Simulation summary

Q: What does HSE06 on r2SCAN geometries give for an O atom (bonded to 4 In; 3.53 Å from the defect) at an O vacancy holding one H (charge +1; as H on metal; the missing O was bonded to 2 In and 1 Ga; nearest metals Ga at 1.9 Å, In at 2.1 Å, In at 2.7 Å, In at 3.3 Å and In at 3.5 Å) in amorphous In-Ga-O with In:Ga = 2:1 (remark: such values missed their lab check; a learned potential made the glass)?
A: The ¹⁷O C_Q is -1.90 MHz.

Task: estimate the DFT (r2SCAN) result for an O atom (bonded to 2 Ga and 1 Zn; 1.63 Å from the defect) at an O vacancy holding two H (charge +2; as one H on metal and a hydroxyl; the missing O was bonded to 3 Ga and 1 Zn; nearest metals Ga at 1.8 Å, Ga at 2.0 Å, Ga at 2.4 Å, Zn at 2.7 Å and Ga at 3.5 Å) in amorphous 1:4:1 indium-gallium-zinc oxide (remark: such values missed their lab check; a learned potential made the glass).
Answer: ¹⁷O C_Q 4.30 MHz and asymmetry parameter of the nuclear quadrupole interaction 0.79

Q: What does DFT (r2SCAN) give for an O atom (bonded to 2 In and 1 Ga at 1.79 to 2.12 Å) in amorphous In-Ga-O with In:Ga = 1:1 (quenched sample no. 5, free of defects) (remark: such values missed their lab check; a learned potential made the glass)?
A: The ¹⁷O C_Q is 5.61 MHz and the asymmetry parameter of the nuclear quadrupole interaction is 0.34.

Task: estimate the HSE06 on r2SCAN geometries result for an O atom (bonded to 4 In; 3.04 Å from the defect) at an O vacancy (charge +2; the missing O was bonded to 3 In; nearest metals In at 2.2 Å, In at 2.4 Å, In at 2.7 Å, Zn at 2.9 Å and In at 3.4 Å) in amorphous In-Zn oxide (In:Zn = 5:1) (remark: such values missed their lab check; a learned potential made the glass).
Answer: ¹⁷O C_Q -2.05 MHz

Task: estimate the HSE06 on r2SCAN geometries result for an O atom (bonded to 1 In and 2 Ga at 1.86 to 2.09 Å) (the higher in coupling of 2 such) in amorphous In-Ga-O with In:Ga = 1:2 (quenched sample no. 8, free of defects) (remark: such values missed their lab check; a learned potential made the glass).
Answer: ¹⁷O C_Q 5.08 MHz

Q: What does LAK on r2SCAN geometries give for an O atom (bonded to 1 Ga and 2 Zn; to 1 Ga and 3 Zn without the defect; 3.41 Å from the defect) at interstitial H (charge +1; as a hydroxyl; nearest metals Zn at 2.4 Å, Zn at 2.4 Å, Zn at 2.6 Å, Ga at 2.8 Å and Zn at 2.8 Å) in amorphous In-Ga-Zn oxide (In:Ga:Zn = 1:3:6) (remark: such values missed their lab check; a learned potential made the glass; includes a lasting rearrangement of the glass; the sign means little, as η is near 1)?
A: The ¹⁷O C_Q is 4.46 MHz.

Task: estimate the LAK on r2SCAN geometries result for an O atom (bonded to 3 Ga; 3.17 Å from the defect) at interstitial H (charge -1; as a hydroxyl; nearest metals Ga at 2.4 Å, In at 2.6 Å, Ga at 2.7 Å, Ga at 2.9 Å and Ga at 2.9 Å) in amorphous In-Ga-O with In:Ga = 1:5 (remark: such values missed their lab check; a learned potential made the glass; metals trap two of the electrons, and in HSE06 such forms are almost never as stable as charge +1).
Answer: ¹⁷O C_Q 6.59 MHz

Q: What does LAK on r2SCAN geometries give for an O atom (bonded to 1 In and 2 Ga; 2.42 Å from the defect) at an O vacancy (charge +2; the missing O was bonded to 3 In and 1 Ga; nearest metals In at 1.9 Å, In at 2.2 Å, Ga at 2.4 Å, In at 2.6 Å and In at 3.3 Å) in amorphous In-Ga-O with In:Ga = 3:1 (remark: such values missed their lab check; a learned potential made the glass)?
A: The ¹⁷O C_Q is 3.34 MHz.

Q: What does DFT (r2SCAN) give for an O atom (bonded to 4 In; 2.16 Å from the defect) at interstitial H (charge -1; as a hydroxyl; nearest metals Zn at 2.3 Å, In at 2.5 Å, In at 2.7 Å, In at 2.8 Å and In at 2.9 Å) in amorphous In-Zn-O with In:Zn = 2:1 (remark: such values missed their lab check; a learned potential made the glass; it may ionize in a larger cell; metals trap two of the electrons, and in HSE06 such forms are almost never as stable as charge +1)?
A: The ¹⁷O C_Q is 3.98 MHz and the asymmetry parameter of the nuclear quadrupole interaction is 0.30.

Task: estimate the LAK on r2SCAN geometries result for an O atom (bonded to 2 Ga; 3.30 Å from the defect) at an O vacancy holding one H (charge -1; as H on metal; the missing O was bonded to 2 In, 1 Ga and 1 Zn; nearest metals In at 1.7 Å, Zn at 2.2 Å, Ga at 2.3 Å, In at 3.1 Å and Ga at 3.4 Å) in amorphous In-Ga-Zn oxide (In:Ga:Zn = 2:3:1) (remark: such values missed their lab check; a learned potential made the glass; it may ionize in a larger cell; metals trap two of the electrons, and in HSE06 such forms are almost never as stable as charge +1).
Answer: ¹⁷O C_Q -5.01 MHz

Q: What does LAK on r2SCAN geometries give for an O atom (bonded to 2 Ga; to 3 Ga without the defect; 3.12 Å from the defect) at an O vacancy holding one H (charge +1; as H on metal; the missing O was bonded to 3 Ga; nearest metals Ga at 1.9 Å, Ga at 2.2 Å, Ga at 2.2 Å, Ga at 3.2 Å and Ga at 3.4 Å) in amorphous Ga$_{2}$O$_{3}$ (remark: such values missed their lab check; a learned potential made the glass)?
A: The ¹⁷O C_Q is -4.49 MHz.

Task: estimate the DFT (r2SCAN) result for an O atom (bonded to 1 In, 2 Ga and 1 Zn at 1.83 to 2.52 Å) in amorphous 1:3:2 indium-gallium-zinc oxide (quenched sample no. 8, free of defects) (remark: such values missed their lab check; a learned potential made the glass).
Answer: ¹⁷O C_Q -2.21 MHz and asymmetry parameter of the nuclear quadrupole interaction 0.66

Task: estimate the LAK on r2SCAN geometries result for an O atom (bonded to 3 In; 3.66 Å from the defect) at interstitial H (charge -1; as H on metal; nearest metals In at 1.8 Å, Ga at 2.3 Å, In at 2.9 Å, In at 2.9 Å and In at 3.7 Å) in amorphous In-Ga-Zn oxide (In:Ga:Zn = 10:1:1) (remark: such values missed their lab check; a learned potential made the glass; usually not the lowest form at this charge).
Answer: ¹⁷O C_Q 4.45 MHz

Task: estimate the LAK on r2SCAN geometries result for an O atom (bonded to 2 In and 2 Zn; 3.13 Å from the defect) at interstitial H (charge +1; as a hydroxyl; nearest metals In at 2.5 Å, In at 2.6 Å, Ga at 2.6 Å, Zn at 2.7 Å and In at 2.7 Å) in amorphous 2:1:3 indium-gallium-zinc oxide (remark: such values missed their lab check; a learned potential made the glass).
Answer: ¹⁷O C_Q 2.99 MHz

Task: estimate the DFT (r2SCAN) result for an O atom (bonded to 1 In and 3 Zn at 1.99 to 2.17 Å) in amorphous In-Zn-O with In:Zn = 1:2 (quenched sample no. 7, free of defects) (remark: such values missed their lab check; a learned potential made the glass; the sign means little, as η is near 1).
Answer: ¹⁷O C_Q -3.16 MHz and asymmetry parameter of the nuclear quadrupole interaction 0.90

Q: What does LAK on r2SCAN geometries give for an O atom (neighbours In at 2.09 Å (which has 4 O), In at 2.14 Å (5 O), In at 2.19 Å (5 O), In at 2.29 Å (6 O); 2.28 Å from the defect) at an O vacancy (charge +2; the missing O was bonded to 4 In; nearest metals In at 2.2 Å, In at 2.4 Å, In at 2.5 Å, In at 2.7 Å and In at 3.6 Å) in amorphous 4:1:1 indium-gallium-zinc oxide (remark: such values missed their lab check; a learned potential made the glass; the sign means little, as η is near 1)?
A: The ¹⁷O C_Q is 1.96 MHz and the asymmetry parameter of the nuclear quadrupole interaction is 0.96.